Computed values

With r2SCAN, we obtain for B substitution for Si at the Σ11 (113)[1-10] symmetric tilt GB in fluorite NiSi2 (substituting on the most open Si site, one solute atom per 0.72 nm²) (remark: not checked against measurements; the solute relaxes over 1 Å off that site) a segregation energy relative to a substitutional site in bulk NiSi2 (negative = favorable segregation) of -1.05 eV.